Calculations on La4SiGeBr4 (P2/m) (+2.4% shear strain between [100] and [010]) with r²SCAN+D3(BJ) (remark: doubtful) yield a m_e* of 0.41 m0. Calculations on Ti3SrO7 (P2_1/m) (+2% uniaxial strain along [100]) with MACE-MPA-0 (machine-learned potential) yield an energy difference ΔE with respect to the unstrained lattice of 1.484 meV/atom and an axial stress under uniaxial loading (tensile positive) of 1.823 GPa. Calculations on SnNiLa2O6 (P4/mmm) (at 6 GPa) with LDA yield a magnetic moment of 0.06 μB per atom. Calculations on AgPAsN (I212121) with PBEsol yield an average DOS within approximately ±0.2 eV of the Fermi level of 0.063 states/eV per atom. With MACE-MPA-0 (machine-learned potential), we obtain for AlNaMg2Te4 (I-42m) (remark: without LO-TO splitting) a highest optical phonon frequency at Γ of 287 cm^-1. With r2SCAN, we obtain for Zn2PdAgTi8 (I4/mmm) (+0.5% uniaxial strain along [001]) an a-axis lattice constant of 4.224 angstrom, a length of lattice vector c of 21.93 angstrom, a mass density of 6.180 g/cm3, a nearest-neighbor distance averaged over all atoms of 2.777 angstrom, a shortest center-to-vertex distance in the Ag coordination polyhedron of 2.831 angstrom and a longest Ag–neighbour distance in the first coordination sphere of 2.987 angstrom. Calculations on HfMnSb2 (P-3m1) with HSE12 (remark: without LO-TO splitting) yield a highest optical phonon frequency at Γ of 184 cm^-1. With RPA@PBEsol, we obtain for AlMn2Ti (P4/mmm) (remark: doubtful: it includes the strain energy of another functional's geometry) an enthalpy of formation of -0.29 eV atom⁻¹. With PET-MAD-S 1.6 (machine-learned potential), we obtain for In3Ga2N2Sb3 (C2) a bulk modulus of 68 GPa. With WC, we obtain for PbInScI6 (P312) a harmonic mean of the directional hole effective masses of 1.280 m0, a polycrystalline shear modulus in the Voigt-Reuss-Hill approximation of 3.77 GPa, a Young's modulus E in the Hill approximation of 10.63 GPa, a C44 of 6.69 GPa and a polycrystalline shear wave velocity of 0.857 km/s. Calculations on ZrTiVN3 (P3m1) (+1.6% biaxial strain in the (0001) plane) with revTPSS yield an average volume per atom of 10.2 A^3/atom. With PBEsol, we obtain for Cu2NiCo2 (R-3m) an enthalpy of formation of 0.06 eV atom⁻¹.